Simulation summary

Q: What does r²SCAN+rVV10 give for AlCdCuTe3 (#8)?
A: The first moment of the normalized copper partial phonon density of states is 123 1/cm, the first moment of the normalized cadmium partial phonon density of states is 97 1/cm, the first moment of the normalized aluminum partial phonon density of states is 275 1/cm and the first moment of the normalized tellurium partial phonon density of states is 113 1/cm.

Task: estimate the r2SCAN meta-GGA result for Pd2Y2O7 (#227).
Answer: first moment of the normalized yttrium partial phonon density of states 179 1/cm, first moment of the normalized palladium partial phonon density of states 264 1/cm and first moment of the normalized oxygen partial phonon density of states 464 1/cm

Q: What does r2SCAN meta-GGA give for AuLi3S2 (#72)?
A: The first moment of the normalized lithium partial phonon density of states is 296 1/cm, the first moment of the normalized gold partial phonon density of states is 74 1/cm and the first moment of the normalized sulfur partial phonon density of states is 230 1/cm.

Task: estimate the r2SCAN meta-GGA result for ZnHo2S4 (#62).
Answer: first moment of the normalized holmium partial phonon density of states 102 1/cm, first moment of the normalized zinc partial phonon density of states 145 1/cm and first moment of the normalized sulfur partial phonon density of states 240 1/cm

Q: What does r²SCAN+rVV10 give for Ti2HfS6 (#162)?
A: The first moment of the normalized hafnium partial phonon density of states is 108 1/cm, the first moment of the normalized titanium partial phonon density of states is 196 1/cm and the first moment of the normalized sulfur partial phonon density of states is 258 1/cm.

Q: What does r2SCAN meta-GGA give for PdY2BaO5 (#127)?
A: The first moment of the normalized barium partial phonon density of states is 100 1/cm, the first moment of the normalized yttrium partial phonon density of states is 185 1/cm, the first moment of the normalized palladium partial phonon density of states is 214 1/cm and the first moment of the normalized oxygen partial phonon density of states is 380 1/cm.

Q: What does r2SCAN meta-GGA give for TiMn3S6 (#146)?
A: The first moment of the normalized manganese partial phonon density of states is 169 1/cm, the first moment of the normalized titanium partial phonon density of states is 180 1/cm and the first moment of the normalized sulfur partial phonon density of states is 219 1/cm.

Q: What does r2SCAN meta-GGA give for monoclinic Ga2MnS4?
A: The first moment of the normalized manganese partial phonon density of states is 131 1/cm, the first moment of the normalized gallium partial phonon density of states is 181 1/cm and the first moment of the normalized sulfur partial phonon density of states is 253 1/cm.

Task: estimate the r2SCAN meta-GGA result for vaterite-type GdBO3 (#15).
Answer: first moment of the normalized gadolinium partial phonon density of states 139 1/cm, first moment of the normalized boron partial phonon density of states 820 1/cm and first moment of the normalized oxygen partial phonon density of states 509 1/cm

Task: estimate the r2SCAN meta-GGA result for Cu2GaBS4 (I-4).
Answer: first moment of the normalized copper partial phonon density of states 124 1/cm, first moment of the normalized gallium partial phonon density of states 184 1/cm, first moment of the normalized boron partial phonon density of states 557 1/cm and first moment of the normalized sulfur partial phonon density of states 307 1/cm

Q: What does r2SCAN meta-GGA give for Ba2PtTiO6 (Fm-3m)?
A: The first moment of the normalized barium partial phonon density of states is 121 1/cm, the first moment of the normalized platinum partial phonon density of states is 195 1/cm, the first moment of the normalized titanium partial phonon density of states is 278 1/cm and the first moment of the normalized oxygen partial phonon density of states is 399 1/cm.

Task: estimate the r2SCAN meta-GGA result for AuCuBa2O4 (#123).
Answer: first moment of the normalized barium partial phonon density of states 108 1/cm, first moment of the normalized copper partial phonon density of states 214 1/cm, first moment of the normalized gold partial phonon density of states 89 1/cm and first moment of the normalized oxygen partial phonon density of states 325 1/cm

Q: What does r2SCAN meta-GGA give for LaSO4Cl (#14)?
A: The first moment of the normalized lanthanum partial phonon density of states is 120 1/cm, the first moment of the normalized sulfur partial phonon density of states is 687 1/cm, the first moment of the normalized chlorine partial phonon density of states is 174 1/cm and the first moment of the normalized oxygen partial phonon density of states is 499 1/cm.

Q: What does r2SCAN meta-GGA give for ZrHf7O16 (#119)?
A: The first moment of the normalized hafnium partial phonon density of states is 150 1/cm, the first moment of the normalized zirconium partial phonon density of states is 219 1/cm and the first moment of the normalized oxygen partial phonon density of states is 460 1/cm.

Q: What does r2SCAN meta-GGA give for Sr2YCu2AlO7 (Ima2)?
A: The first moment of the normalized strontium partial phonon density of states is 136 1/cm, the first moment of the normalized yttrium partial phonon density of states is 171 1/cm, the first moment of the normalized copper partial phonon density of states is 224 1/cm, the first moment of the normalized aluminum partial phonon density of states is 477 1/cm and the first moment of the normalized oxygen partial phonon density of states is 397 1/cm.

Task: estimate the r2SCAN meta-GGA result for BaB2Se6 (#64).
Answer: first moment of the normalized barium partial phonon density of states 54 1/cm, first moment of the normalized boron partial phonon density of states 571 1/cm and first moment of the normalized selenium partial phonon density of states 149 1/cm

Task: estimate the r2SCAN meta-GGA result for AgBaB9O15 (#161).
Answer: first moment of the normalized silver partial phonon density of states 78 1/cm, first moment of the normalized barium partial phonon density of states 83 1/cm, first moment of the normalized boron partial phonon density of states 910 1/cm and first moment of the normalized oxygen partial phonon density of states 577 1/cm

Task: estimate the r2SCAN meta-GGA result for IrMg3O6 (#148).
Answer: first moment of the normalized magnesium partial phonon density of states 302 1/cm, first moment of the normalized iridium partial phonon density of states 203 1/cm and first moment of the normalized oxygen partial phonon density of states 451 1/cm

Task: estimate the r2SCAN meta-GGA result for Al4NiYGe2 (#166).
Answer: first moment of the normalized yttrium partial phonon density of states 135 1/cm, first moment of the normalized nickel partial phonon density of states 221 1/cm, first moment of the normalized aluminum partial phonon density of states 266 1/cm and first moment of the normalized germanium partial phonon density of states 171 1/cm

Q: What does r2SCAN meta-GGA give for PtEuGe3 (#107)?
A: The first moment of the normalized europium partial phonon density of states is 78 1/cm, the first moment of the normalized platinum partial phonon density of states is 110 1/cm and the first moment of the normalized germanium partial phonon density of states is 156 1/cm.

Task: estimate the r2SCAN meta-GGA result for NbTaZnO6 (#18).
Answer: first moment of the normalized zinc partial phonon density of states 165 1/cm, first moment of the normalized tantalum partial phonon density of states 178 1/cm, first moment of the normalized niobium partial phonon density of states 256 1/cm and first moment of the normalized oxygen partial phonon density of states 455 1/cm

Q: What does r2SCAN meta-GGA give for delta-Al3FeSi2 (#60)?
A: The first moment of the normalized iron partial phonon density of states is 264 1/cm, the first moment of the normalized aluminum partial phonon density of states is 276 1/cm and the first moment of the normalized silicon partial phonon density of states is 272 1/cm.

Task: estimate the r²SCAN+rVV10 result for NpOCl4 (#87).
Answer: first moment of the normalized neptunium partial phonon density of states 144 1/cm, first moment of the normalized oxygen partial phonon density of states 322 1/cm and first moment of the normalized chlorine partial phonon density of states 163 1/cm

Q: What does r2SCAN meta-GGA give for NbGdO4 (#13)?
A: The first moment of the normalized gadolinium partial phonon density of states is 137 1/cm, the first moment of the normalized niobium partial phonon density of states is 263 1/cm and the first moment of the normalized oxygen partial phonon density of states is 436 1/cm.

Task: estimate the r2SCAN meta-GGA result for Si7C (#215).
Answer: average phonon frequency ⟨ω⟩ 374 1/cm, equivalent Debye temperature for the first phonon frequency moment 717 K, largest phonon DOS gap 59 1/cm, vibrational zero-point energy 69.5 meV per atom and constant-volume specific heat capacity at 298 K 0.720 J g⁻¹ K⁻¹

Q: What does r²SCAN+rVV10 give for AuSO4 (#2)?
A: The first moment of the normalized gold partial phonon density of states is 112 1/cm, the first moment of the normalized sulfur partial phonon density of states is 648 1/cm and the first moment of the normalized oxygen partial phonon density of states is 516 1/cm.

Task: estimate the r²SCAN+rVV10 result for Rb2SeCl6 (#225).
Answer: first moment of the normalized rubidium partial phonon density of states 64 1/cm, first moment of the normalized selenium partial phonon density of states 189 1/cm and first moment of the normalized chlorine partial phonon density of states 150 1/cm

Q: What does r²SCAN+rVV10 give for tetragonal AuCsBr3 perovskite (#139)?
A: The first moment of the normalized cesium partial phonon density of states is 44 1/cm, the first moment of the normalized gold partial phonon density of states is 96 1/cm and the first moment of the normalized bromine partial phonon density of states is 99 1/cm.

Q: What does r2SCAN meta-GGA give for CaMn4Al8 (I4/mmm)?
A: The first moment of the normalized calcium partial phonon density of states is 189 1/cm, the first moment of the normalized manganese partial phonon density of states is 204 1/cm and the first moment of the normalized aluminum partial phonon density of states is 249 1/cm.

Q: What does r2SCAN meta-GGA give for alpha-V3S?
A: The first moment of the normalized vanadium partial phonon density of states is 237 1/cm and the first moment of the normalized sulfur partial phonon density of states is 328 1/cm.

Q: What does r2SCAN meta-GGA give for CdO (#194)?
A: The first moment of the normalized cadmium partial phonon density of states is 128 1/cm and the first moment of the normalized oxygen partial phonon density of states is 360 1/cm.

Q: What does r2SCAN meta-GGA give for AgSn4P6O24 (#2)?
A: The first moment of the normalized silver partial phonon density of states is 104 1/cm, the first moment of the normalized tin partial phonon density of states is 208 1/cm, the first moment of the normalized phosphorus partial phonon density of states is 642 1/cm and the first moment of the normalized oxygen partial phonon density of states is 512 1/cm.